Calculated properties

| Formula | Case | Method | Remark | Minimum Mg-Cu distance [Å] | Bader-analysis charge state of the magnesium solute (negative = electrons gained) [e] | Grain boundary expansion relative to the clean boundary, measured along the boundary normal [Å] |
|---|---|---|---|---|---|---|
| fcc Cu Σ3(111)[11̄0] symmetric tilt GB (coherent twin) with Mg solute | dopant on Cu site, 3.01 dopant atoms/nm² | DFT-r2SCAN | the solute's site lies off the boundary plane | 2.53 | 1.58 | 0.09 |